gaseous Ta(NMe2), name: (dimethylamido)tantalum | B2GP-PLYP-D3(BJ)//ωB97X-D3(BJ) (remark: spin-contaminated) | electronic energy of the quintet relative to the triplet 0.49 eV
amorphous indium gallium zinc oxide with an atomic ratio of In:Ga:Zn = 4:2:3, O atom (bonded to 2 In and 1 Zn; 3.08 Å from the defect) at interstitial H (charge -1; as H on metal; nearest metals In at 1.9 Å, Ga at 2.0 Å, Ga at 2.1 Å, Ga at 2.8 Å and Zn at 3.4 Å) | LAK on r²SCAN geometries (remark: such values missed their lab check; a learned potential made the glass; usually not the lowest form at this charge) | NQCC C_Q for ¹⁷O 4.52 MHz